First-principles data

Task: estimate the r2SCAN+rVV10 result for the V_Zr center (V = vanadium) in free-standing monolayer ZrS2 (1T polytype) (remark: such values missed their lab check).
Answer: trap level E_t − E_v (+2/0) -0.15 eV, trap depth E_c − E_t (+2/0) 1.68 eV and charge-state transition energy E(+2/0) on the absolute vacuum scale -6.95 eV

Task: estimate the dielectric-dependent range-separated hybrid r2SCAN result for zirconium atom replacing tungsten in a free-standing 2H-WS2 monolayer (remark: such values missed their lab check).
Answer: trap level E_t − E_v (0/-1) 1.13 eV, trap depth E_c − E_t (0/-1) 1.80 eV, charge-state transition energy E(0/-1) on the absolute vacuum scale -5.30 eV, trap level E_t − E_v (-1/-2) 2.19 eV, trap depth E_c − E_t (-1/-2) 0.74 eV and charge-state transition energy E(-1/-2) on the absolute vacuum scale -4.25 eV

Task: estimate the DD-r2SCAN result for a Re-for-Zr substitution in baddeleyite (ZrO2) (total magnetization (μB): 3 for q = 0, 2 for q = -1).
Answer: trap level E_t − E_v (0/-1) 5.08 eV and trap depth E_c − E_t (0/-1) 0.93 eV

Task: estimate the DD-RSH-CAM result for P on O's site in bixbyite In2O3 in Ia-3 (remark: the host's gap may be too wide; this method missed its lab check).
Answer: trap level E_t − E_v (+3/+1) 3.02 eV and trap depth E_c − E_t (+3/+1) 0.66 eV

Task: estimate the dielectric-dependent range-separated hybrid r2SCAN result for free-standing 1T-ZrSe2 monolayer with P at the Se site (remark: depends on the cell's size; one charge is never the lowest in HSE06 (negative U); such values missed their lab check).
Answer: trap level E_t − E_v (+1/0) 0.47 eV, trap depth E_c − E_t (+1/0) 1.35 eV and charge-state transition energy E(+1/0) on the absolute vacuum scale -6.02 eV

Q: What does hybrid DFT (HSE06) give for the S adatom defect in free-standing monolayer GaS (remark: the defect holds the carrier little better than the perfect sheet does; the same atoms are lower as another defect; a charge is only barely stable; such values missed their lab check)?
A: The trap level E_t − E_v (-1/-2) is 3.77 eV, the trap depth E_c − E_t (-1/-2) is -0.53 eV and the charge-state transition energy E(-1/-2) on the absolute vacuum scale is -3.01 eV.

Q: What does DFT (r2SCAN) give for interstitial O in amorphous In-Zn oxide (In:Zn = 1:3) (at a site where it rests at charge 0 as a peroxide ion, with O bonded to Zn at 1.95 Å, In at 2.21 Å, and O bonded to Zn at 1.95 Å, Zn at 2.06 Å) (remark: a learned potential made the glass; not checked against measurements, and a related check on crystals missed; one site in one model; includes a lasting rearrangement of the glass)?
A: The trap level E_t − E_v (0/-2) is 0.81 eV.

Task: estimate the hybrid DFT (HSE06) result for an As-for-Si substitution in low quartz (SiO2) (lowest-energy configuration for each charge state) (remark: not checked against measurements).
Answer: trap level E_t − E_v (+1/-1) 4.28 eV, pressure derivative of the (+1/-1) level position above the valence-band maximum 98 meV/GPa and pressure coefficient of the (+1/-1) transition level relative to the conduction band, as depth below the CBM 7 meV/GPa

Q: What does hybrid DFT (HSE06) give for a Ga monovacancy in wurtzite GaN (total magnetization (μB): 2 for q = -1, 1 for q = -2)?
A: The trap level E_t − E_v (-1/-2) is 1.83 eV and the trap depth E_c − E_t (-1/-2) is 1.39 eV.

Task: estimate the DD-r2SCAN result for a C-for-O substitution paired with an Al-for-Hf substitution in ordered Hf0.5Zr0.5O2 in Pc (ordered alloy, lowest-energy configuration for each charge state) (remark: not checked against measurements).
Answer: trap level E_t − E_v (+3/0) 3.74 eV, pressure derivative of the (+3/0) level position above the valence-band maximum 1 meV/GPa and pressure coefficient of the (+3/0) transition level relative to the conduction band, as depth below the CBM 13 meV/GPa

Task: estimate the hybrid DFT (HSE06) result for an Y-for-Si substitution in 4H-SiC (lowest-energy configuration for each charge state) (remark: not checked against measurements).
Answer: trap level E_t − E_v (0/-1) 0.80 eV, pressure derivative of the (0/-1) level position above the valence-band maximum 6 meV/GPa and pressure coefficient of the (0/-1) transition level relative to the conduction band, as depth below the CBM -4 meV/GPa

Task: estimate the DD-r2SCAN result for a Hg-for-Hf substitution in monoclinic HfO2 (total spin moment of 1 μB in the -3 charge state and 0 μB in the -4 charge state, with a metastable structure in the -4 charge state) (remark: one charge is never the lowest (negative U)).
Answer: trap level E_t − E_v (-3/-4) 5.51 eV and trap depth E_c − E_t (-3/-4) 1.07 eV